First-principles data

crystal & symmetry & system & theory & remark & result \\
\hline
aqueous reaction with reactants HCl and Si(OH)$_{2}$(GeH$_{3}$)$_{2}$ and products SiCl(OH)$_{2}$(GeH$_{3}$) and GeH$_{4}$ & - & solutes in molecular (undissociated) form, 1 M in pure water, implicit solvation only & ωB97M-V/C-PCM//B3LYP-D4 & checked against only a few measurements & G(products) − G(reactants) at 25 °C -102.8 kJ/mol \\
additional Zn atom in phosphosilicate glass (PSG) containing one P atom for every eight Si atoms & - & q = +1, average of the lowest-energy sites of the cells & DFT (r2SCAN) & the glass is a bond-switching model & net atomic charge of Zn from Bader analysis 0.84 e; M$_{tot}$ 1 μB \\
the reaction SiIOCH(CH2N(CH3)2)(CH3)* → dmap* + SiI* on Ni/Si-terminated NiSi(111) & - & dmap: 1-dimethylamino-2-propoxide & harmonic transition-state theory on r²SCAN+rVV10//rev-vdW-DF2 & the same calculation in rev-vdW-DF2 missed its lab check on barriers; close to its periodic image, so may depend on the cell's size; the barrier may be too low, as DFT didn't follow the whole path & lg(k$_{fwd}$/s⁻¹) at 200 °C 11.9; lg(k$_{fwd}$/s⁻¹) at 300 °C 12.0; lg(k$_{fwd}$/s⁻¹) at 400 °C 12.0; log10 of the reverse rate constant in s⁻¹ at 300 °C, per site at unit coverages 2.6 \\
Si$_{2}$H$_{6}$ on α-cristobalite SiO$_{2}$(101) with 2.4 trimethylsiloxy and 2.4 OH groups per nm² & - & adsorbed without dissociation, 0.61/nm² & r²SCAN+rVV10 & one of several forms of this termination & slab deformation energy 0.04 eV; adsorbate contribution to the deformation energy 0.01 eV; interaction energy between the distorted adsorbate and distorted surface -0.43 eV; non-local van der Waals contribution to the adsorption energy -0.31 eV \\
Cu & Fm-3m & B-O pair (interstitial B and interstitial O), 108-site supercell & DFT (r2SCAN) & not checked against measurements; the lone B has another site of nearly the same energy & E$_{bind}$ for the most energetically favourable geometry found (positive if bound) 0.213 eV \\
polar o-HfO$_{2}$ co-doped on the cation sublattice with In (6.25%) and Ta (6.25%) & - & stress-free, Hf$_{28}$In$_{2}$Ta$_{2}$O$_{64}$ SQS supercell, one configuration & r²SCAN+rVV10 & - & crystal density 10.373 g/cc; effective polar-mode frequency 309 cm⁻¹ \\
second intermediate in the aqueous cleavage of the Si-Si bond of SiH3-SiH3 (a cluster model of silicon) by HF2⁻ & - & 3 further explicit waters, etchant at 1 mol/L, associative path; at this point: with the bond broken and a new group on the center & B3LYP-D4/C-PCM & - & Si-Si bond distance (bond to the leaving group) 4.087 Å; silicon–fluorine distance in the new bond 1.663 Å; ∠(new bond, bond to LG) 90 deg \\
beta-Si$_{3}$N$_{4}$ & P6$_{3}$/m & Si-site Mg (Mg$_{\mathrm{Si}}$), charge 0, spin 1, about Cs symmetry, nucleus: N with 3 Si at 1.74 to 1.77 Å, 2.84 Å from the atom with the most spin, mean of 2 alike & hybrid DFT (HSE06) & - & principal component of A(¹⁴N) with the smallest absolute value 0.58 MHz; nitrogen-14 hyperfine interaction tensor eigenvalue with the middle absolute value 0.63 MHz; largest-magnitude principal component of the nitrogen-14 hyperfine interaction 8.16 MHz; core-polarization correction to the ¹⁴N Fermi-contact hyperfine coupling -2.43 MHz \\
4H-SiC & P6$_{3}$mc & Si vacancy next to a H interstitial (V$_{\mathrm{Si}}$–H$_{\mathrm{i}}$), 4H polytype, charge 0, spin 3/2, on the hexagonal site of Si, about C3v symmetry, nucleus: C with 4 Si at 1.88 to 1.89 Å, 2.91 Å from the atom with the most spin, mean of 6 alike & hybrid DFT (HSE06) & a state with opposed spins is lower; not HSE06's ground state & A$_{iso}$(¹³C) 6.25 MHz; dipolar ¹³C hyperfine coupling constant T (A∥ = a$_{iso}$ + 2T) 1.66 MHz; Voronoi atomic spin population ρ 0.044 electrons; s-projected spin magnetization within the atom's PAW sphere 0.003 electrons; spin-up minus spin-down p occupation in the atom's PAW sphere 0.025 electrons \\
freestanding (111)-oriented Hf$_{0.5}$Zr$_{0.5}$O$_{2}$ thin film 5 cation layers thick, cut from the ferroelectric orthorhombic Pca2_1 phase & - & c-axis polarization, plane-by-plane Hf/Zr alternation, 1×2 surface supercell, 1 extra O²⁻ on the positive surface and as many missing from the negative surface per 91 Å² & r²SCAN+rVV10 & not checked against measurements & Δd_1,2/d$_{bulk}$ (cation layers counted from the positive-polarization face) 1.7 %; Δd_2,3/d$_{bulk}$ (cation layers counted from the positive-polarization face) -0.4 %; Δd_3,4/d$_{bulk}$ (cation layers counted from the positive-polarization face) 0.0 %; Δd_4,5/d$_{bulk}$ (cation layers counted from the positive-polarization face) 0.0 % \\
isolated Ir adatom at an Ti-alloyed B-type step edge on Ir(111) (Ti in alternate edge sites) & - & - & transition-state theory on PBEsol with r²SCAN+rVV10's prefactor & the same calculation in r2SCAN+rVV10 missed its lab check on barriers; the adatom is metastable, as it's lower once it enters or rearranges the surface; the added element's arrangement is assumed & intralayer hop rate per path on the terrace, 25 °C 220000 s⁻¹; intralayer hop rate per path on the terrace, 100 °C 5.9e+06 s⁻¹; intralayer hop rate per path on the terrace, 250 °C 2.4e+08 s⁻¹; intralayer hop rate per path on the terrace, 400 °C 1.9e+09 s⁻¹ \\
Cu$_{2}$O(100) with bridging OH at an areal density of 5.6/nm², standing in for copper's native oxide & - & reaction Ru(EtCp)2 → C14H17Ru* + H* (by C-H scission, and then H2O leaves to the gas; Ru(EtCp)2 = bis(ethylcyclopentadienyl)ruthenium) at a full inhibitor layer of bis(dimethylamino)dimethylsilane (bound by SiMe2(NMe2)2 + H* → SiC4H12N* + C2H7N; 1.4 per nm²), 1.43 nm² slab cell, gas phase at 10 Pa & transition-state theory on HSE06-D3(BJ)//r²SCAN+rVV10 & not checked against measurements; with estimated vibrations & Arrhenius activation energy of the reaction from the adsorbed state at 250 °C 1.53 eV; log10 of the forward rate constant from the adsorbed state (s⁻¹) at 250 °C -1.8; decadic logarithm of the reverse reaction rate constant, k in s⁻¹, at 250 °C 10.4; Arrhenius-form activation energy for release of the gaseous product from the surface at 250 °C 0.72 eV; log10 of the desorption rate constant of the gaseous product in s⁻¹ at 250 °C 9.5; log10 of the reaction probability per impingement at T = 250 °C -13.1 \\
hydroxylated m-ZrO$_{2}$($\bar{1}$11) with 4.5 × 10¹⁴ bridging OH/cm² & - & MoO2Cl2 adsorbed on a full inhibitor layer of ethanol (bound by EtOH + OH* → C2H5O* + H2O; 4.5 per nm²), 1.33 nm² surface unit cell & rev-vdW-DF2//r²SCAN+rVV10 & not checked against measurements; includes a rearrangement of the surface & molecular adsorption energy, E(surface + molecule) − E(surface) − E(molecule) -1.45 eV \\
methyl-terminated OSG (SiCOH) with Me/Si ≈ 0.67 (Si$_{27}$C$_{18}$O$_{45}$H$_{54}$ cell) & - & one Kr atom, at the transition state in the bottleneck of one simulation cell, centered 1.78 Å from the nearest atom of the unperturbed glass, shortest contact Kr···H 2.72 Å & r²SCAN+rVV10 & the glass is a bond-switching model; one of the path's saddles is unconfirmed, so the barrier may be too low & Bader effective charge of krypton 0.01 e; maximum atomic displacement of the glass 1.53 Å; distortion energy of the glass matrix 0.29 eV \\
gas-phase reaction Si(CH3)3(OCH3) + cyclo[NHSiH2NHSiH2] → Si(CH3)3(cyclo[NSiH2NHSiH2]) + CH3OH & - & second reactant: a molecular model of a silazane ring of two Si; surface modeled: silicon nitride & ωB97M-V//ωB97X-D3(BJ) & not checked against measurements; a structure keeps a stray imaginary mode & H(TS) − H(separated reactants) at 298 K on the singlet (S = 0) surface 144.3 kJ/mol \\
gaseous CH3 & - & name: methyl radical & B2GP-PLYP-D3(BJ)//ωB97X-D3(BJ) & not checked against measurements & ionization energy without geometry relaxation 9.73 eV; anion VDE 0.29 eV \\